DFT results

Task: estimate the HSE06 result for Mg_Hf in a stack of (010)-oriented m-HfO₂ between (001)-oriented TiN electrodes (interface 1, m-HfO₂ side, 3.2 Å from the electrode's surface plane, site bonded to 7 O, 9.4×10¹³ /cm²) (remark: one site in one model).
Answer: Bader electron transfer from the defect to the electrode -0.92 and Q_Bader(Mg) 1.77 e

Task: estimate the HSE06 result for N in place of O in a stack of (010) monoclinic HfO₂ between (111) Pt electrodes (mixed Hf/Pt site (2 Hf, 1 Pt), 1.3 Å from the electrode's outermost plane at interface 1, 9.4×10¹³ cm⁻²) (remark: one site in one model; the defect moves or rebonds away from this site; run without spin; not checked against measurements).
Answer: defect formation energy at the electrode Fermi level, referenced to N₂ and O₂ molecules 2.74 eV

Task: estimate the r2SCAN+rVV10 result for one Co atom on free-standing pristine monolayer WSe₂ in the 1H phase, under 2% biaxial tension (at the global energy minimum).
Answer: normal distance to the central plane of the 2D layer 0.65 angstrom, atoms-in-molecules (AIM) charge on Co 0.09 e, Hirshfeld spin population of Co, N↑ − N↓ 0.91 μ_B, total magnetization 1 μ_B, d_min(Co–W) 2.32 angstrom and d_min(Co–Se) 2.33 angstrom

Q: What does r2SCAN give for indium and niobium co-doped o-HfO₂ (Pbcn), dopant contents 12.5% In and 12.5% Nb of cation sites (cell and ions relaxed to zero stress, single Hf₂₄In₄Nb₄O₆₄ SQS cell) (remark: not checked against measurements)?
A: The energy relative to the polar o-phase (Pca2_1) is -15.3 meV per formula unit.

Q: What does HSE06 give for oxygen vacancy (V_O) close to the interface between amorphous HfO₂ and amorphous In₃GaZn₂O₈ (2.8 Å from interface 2 in a-In₃GaZn₂O₈, coordinated by 3 In and 1 Zn) (remark: one site in one model; the glass itself may hold the carrier; a lower structure may be missing; this method missed its lab check)?
A: The +2/0 CTL referenced to the VBM of amorphous In₃GaZn₂O₈ is 2.21 eV, the CTL (+2/0) depth below the a-In₃GaZn₂O₈ CBM is 0.05 eV, the +2/0 CTL referenced to the VBM of amorphous HfO₂ is 2.28 eV and the CTL (+2/0) depth below the a-HfO₂ CBM is 3.27 eV.

Task: estimate the binary-encounter-Bethe (BEB) theory on Hartree-Fock orbitals with an ωB97M-V threshold result for gaseous AlH(SiH3) (name: hydrido(silyl)aluminium) (remark: not checked against measurements).
Answer: peak electron-impact TICS 9.04 Å² and incident electron energy at maximum ionization cross section 52 eV

Q: What does r2SCAN-D4//rev-vdW-DF2 give for Ga(C₆H₁₅N)Br₃ in the solid state (where C₆H₁₅N has the SMILES string CCN(CC)CC) (molecular crystal, space group Pna21, 4 formula units per primitive cell, hypothetical packing copied from the Al analogue, an ordered model of a disordered crystal) (remark: the same calculation in rev-vdW-DF2 missed its lab check on differences between like compounds)?
A: The electronic sublimation energy (no vibrational corrections) is 104.8 kJ/mol, the sublimation enthalpy at 298 K, estimated as the static lattice energy magnitude minus 2RT is 99.8 kJ/mol and the D4 dispersion correction to the static sublimation energy is 53.5 kJ/mol.

Q: What does HSE06 on r2SCAN geometries give for an In atom (bonded to 5 O; to 6 O without the defect; 3.66 Å from the defect) at an O vacancy (charge 0; the missing O was bonded to 4 In; nearest metals In at 1.9 Å, In at 2.1 Å, In at 2.2 Å, Ga at 3.3 Å and In at 3.6 Å) in amorphous ternary oxide containing indium and gallium in a mole ratio of 1 to 2 (remark: such values missed their lab check, which had only other elements; a learned potential made the glass)?
A: The ¹¹⁵In quadrupole coupling C_Q (eQV_zz/h) is -404 MHz.

Q: What does PBE0-D3(BJ)//ωB97X-D3(BJ) give for the gas-phase dissociative ionization e⁻ + IrMe(CO)3 → IrMe(CO)2⁺ + CO + 2 e⁻ (remark: not checked against measurements)?
A: The minimum energy thermochemically required for the reaction at 0 K is 10.10 eV.

Q: What does r2SCAN+rVV10 give for the removal of one surface atom as Cu(g) on Cu(111) + 1.5 I/nm² (adsorbed on the bare surface) (0.66 nm^2 surface supercell) (remark: not checked against measurements; an upper bound)?
A: The E_removal (easiest site found, any ligands from the surface) is 4.74 eV.

Task: estimate the rev-vdW-DF2 result for SiH3 adsorbed on Si-terminated C54-TiSi2(111) precovered with 8.8 Si per nm² (1.36 nm² cell) (remark: this method missed its lab check on clean surfaces).
Answer: formation energy referenced to gas-phase SiH₄ and H₂ -0.56 eV and E_ads − E_ads(clean surface), positive if weaker -0.16 eV

Q: What does r2SCAN-D4//ωB97X-D3(BJ) give for the formation of the SnI₃⁺/I⁻ ion pair in electron collisions with free SnI₄ molecules (remark: not checked against measurements)?
A: The minimum energy thermochemically required for the reaction at 0 K is 6.92 eV.

Q: What does PBEsol on r2SCAN+rVV10 geometries give for a substrate-free HfO₂ film 8 cation layers thick, cut parallel to the (100) plane of the tetragonal P42/nmc crystal (indices for (a, b, c) = (3.6, 3.6, 5.2) Å, 5 H₂O(ads) per 37 Å² on each side) (remark: the same calculation in r2SCAN+rVV10 missed its lab check; it may have no barrier to the lower form; only metastable)?
A: The surface energy γ (mean of both faces, relative to the crystal and free H2O at 0 K) is -0.93 J/m2.

Task: estimate the r2SCAN + Boltzmann transport with a constant relaxation time result for famatinite Cu₃S₄Sb in I4̄2m, No. 121 (r2SCAN-optimized geometry) (remark: this method missed its lab check on Hall coefficients for a constant mean free path; it has a gap, or nearly one, in some functional, so may be no metal; the mean Hall coefficient's sign depends on the scattering that is assumed).
Answer: ordinary low-field Hall coefficient RH for B ∥ a at 295 K (negative for electrons) -29.6 ×10⁻¹⁰ m³/C, initial slope dρ_H/dB of the ordinary Hall resistivity at 295 K for B ∥ c (negative if electron-like) -65.5 ×10⁻¹⁰ m³/C and direction-averaged ordinary low-field Hall coefficient RH at 295 K (negative for electrons) -41.6 ×10⁻¹⁰ m³/C

Q: What does LDA give for a bilayer of MoSSe (Se-Mo-S from the bottom) on MoSSe (S-Mo-Se from the bottom) midway between AbA BaB and AbA CbC stacking (bottom-up stacking notation, uppercase anions) (remark: not checked against measurements)?
A: The energy difference ΔE with respect to the AbA BaB stacking order is 34.26 meV per unit cell and the d_int (distance between the layers' facing atomic planes) is 3.287 angstrom.

Task: estimate the r2SCAN+rVV10 result for adjacent S vacancies in the same plane of free-standing monolayer 1T-HfS₂ (remark: a shallow level, mostly set by the cell's size; depends on the cell's size; such values missed their lab check).
Answer: transition level ε(+/2+) measured from the VBM 1.03 eV, transition level ε(+/2+) measured down from the CBM 0.59 eV, vacuum-aligned ε(+2/+1) -5.68 eV, transition level ε(0/+) measured from the VBM 1.38 eV, transition level ε(0/+) measured down from the CBM 0.24 eV and vacuum-aligned ε(+1/0) -5.33 eV

Task: estimate the harmonic transition-state theory on RPBE//rev-vdW-DF2 result for the dissociation of adsorbed SiF₂ into adsorbed SiF and F on O-precovered Mo(110) (10.7 O atoms per nm²) (cell cross-section 1.12 nm^2) (remark: the layer rearranges into a higher form than its reference, and a lower one may exist; the layer has a lower arrangement that the search missed).
Answer: base-10 logarithm of the forward reaction rate constant in s⁻¹ at 200 °C 2.6, base-10 logarithm of the forward reaction rate constant in s⁻¹ at 300 °C 4.3 and base-10 logarithm of the forward reaction rate constant in s⁻¹ at 400 °C 5.6

Task: estimate the RPBE//r2SCAN+rVV10 result for the etch step ClF3(g) → ClF2 (near the surface, with no covalent bond to it) + F (on 1 C), where the ClF2 is held as an anion (ClF3 breaking its Cl-F bond) on free sheet of graphene (1.30 nm^2 surface supercell) (remark: not checked against measurements).
Answer: product energy with respect to the separated reactants -0.09 eV

Task: estimate the PBE0-D3(BJ)//ωB97X-D3(BJ) result for the gas-phase reaction e + TiF → Ti⁺ + F + 2e (remark: not checked against measurements).
Answer: minimum energy thermochemically required for the reaction at 0 K 12.47 eV

Q: What does ωB97M-V//ωB97X-D3(BJ) give for dissociative electron ionisation of isolated V(SiH₃)Cl₃ to V(SiH₃)Cl₂⁺ + Cl + 2e⁻ (cation rearranged) (remark: not checked against measurements; unsure, as CCSD(T) disagrees)?
A: The minimum energy thermochemically required for the reaction at 0 K is 10.51 eV.

Task: estimate the HSE06 on r2SCAN geometries result for an O atom (neighbours Zn at 2.05 Å (which has 4 O), In at 2.13 Å (5 O), In at 2.18 Å (5 O), In at 2.27 Å (4 O); 2.99 Å from the defect) at an O vacancy (charge +1; the missing O was bonded to 3 In; nearest metals In at 2.1 Å, In at 2.2 Å, In at 2.3 Å, Zn at 2.9 Å and Ga at 3.4 Å) in amorphous InGaZnO₄ generated with a cooling rate of 3 K/ps (remark: a learned potential made the glass; this form is never the stable one in HSE06).
Answer: s-projected atomic spin population (PAW sphere) 0.015 electrons and atomic p spin population (PAW sphere) 0.065 electrons

Q: What does PW6B95-D3(BJ)//ωB97X-D3(BJ) give for the bimolecular gas-phase exchange MoCl₄ + Al(CH₃)₃ → Mo(CH₃)Cl₃ + Al(CH₃)₂Cl (remark: not checked against measurements)?
A: The H(products) − H(reactants) at 298 K is -59.3 kJ/mol.

Q: What does LAK on r2SCAN geometries give for an O atom (bonded to 3 In and 1 Zn; 2.70 Å from the defect) at interstitial H (charge +1; as a hydroxyl; nearest metals Zn at 2.4 Å, In at 2.5 Å, Zn at 2.5 Å, In at 2.6 Å and In at 2.6 Å) in amorphous In-Ga-Zn-O (In:Ga:Zn = 4:2:3) (remark: such values missed their lab check; a learned potential made the glass)?
A: The ¹⁷O quadrupole coupling constant (C_Q) is 2.28 MHz.

Task: estimate the a collision-limit estimate on CCSD(T)//PBE0-D3(BJ) result for the gas-phase reaction TiCp(OEt)3 → TiCp(OEt)2 + OEt (remark: not checked against measurements).
Answer: log₁₀ of the upper-bound high-pressure-limit rate coefficient in s⁻¹ at 200 °C -19.7, log₁₀ of the upper-bound high-pressure-limit rate coefficient in s⁻¹ at 300 °C -12.6 and log₁₀ of the upper-bound high-pressure-limit rate coefficient in s⁻¹ at 400 °C -7.7